Computed values

Compound & Case & Theory & Remark & Bond dissociation energy at 0 K [eV] \\
\hline
gas-phase dissociation AuMe(PMe3) → Au(PMe3) + CH3 & - & PBE0-D3(BJ)//ωB97X-D3(BJ) & not checked against measurements & 3.19 \\
gas-phase dissociation CoCl2(OMe2) → CoCl2 + Me2O & - & r2SCAN-D4//ωB97X-D3(BJ) & not checked against measurements & 0.83 \\
the gas-phase dissociation HfI(NMe2)3 → HfI(NMe2)2 + NMe2 & - & r2SCAN-D4//ωB97X-D3(BJ) & not checked against measurements & 4.04 \\
reaction SnH2F2(g) → SnH2F(g) + F(g) & - & B2GP-PLYP-D3(BJ)//ωB97X-D3(BJ) & not checked against measurements & 5.03 \\
gas-phase dissociation AlCl(NMe2) → AlCl + NMe2 & - & CCSD(T)//ωB97X-D3(BJ) & not checked against measurements & 1.93 \\
the gas-phase dissociation AlH(vinyl) → Al(vinyl) + H & - & ωB97M-V//ωB97X-D3(BJ) & not checked against measurements & 1.82 \\
gas-phase dissociation Ge(allyl)Me3 → GeMe3 + allyl & - & r2SCAN-D4//ωB97X-D3(BJ) & not checked against measurements & 2.47 \\
gas-phase dissociation EtCHO → CH2CHO + CH3 & parent molecule: propanal & B2GP-PLYP-D3(BJ)//ωB97X-D3(BJ) & not checked against measurements & 3.49 \\
gas-phase dissociation Ti(OEt) → Ti + OEt & - & CCSD(T)//ωB97X-D3(BJ) & not checked against measurements; a ground state's spin is unsure; a structure keeps a stray imaginary mode & 3.90 \\
reaction InFI2(g) → InFI(g) + I(g) & - & CCSD(T)//ωB97X-D3(BJ) & not checked against measurements & 2.55 \\
dissociation of gaseous CrO2(NH2)2 into CrO2(NH2) and NH2 & - & CCSD(T)//ωB97X-D3(BJ) & not checked against measurements; some of this molecule's thresholds have a large triples correction; a structure keeps a stray imaginary mode; spin-contaminated & 3.00 \\
the gas-phase dissociation PCl2(NEtMe) → PCl(NEtMe) + Cl & - & CCSD(T)//ωB97X-D3(BJ) & not checked against measurements & 3.48 \\
the gas-phase dissociation RuH2(CO)2 → RuH2(CO) + CO & - & CCSD(T)//ωB97X-D3(BJ) & not checked against measurements & 1.63 \\
gas-phase dissociation Mo(tBu)F5 → Mo(tBu)F4 + F & - & B2GP-PLYP-D3(BJ)//ωB97X-D3(BJ) & not checked against measurements & 3.33 \\
the gas-phase dissociation MoFCl4 → MoFCl3 + Cl & - & CCSD(T)//ωB97X-D3(BJ) & not checked against measurements; some of this molecule's thresholds have a large triples correction & 2.08 \\
reaction CBr2I(g) → CBrI(g) + Br(g) & - & B2GP-PLYP-D3(BJ)//ωB97X-D3(BJ) & not checked against measurements & 2.45 \\